Calculated properties

AuCdAlS3 (Cm) | TASK | calculated Eg 1.71 eV
B6P2AsSb3 (P3m1) | DFT (PBEsol) | cell volume per atom 15.0 A^3/atom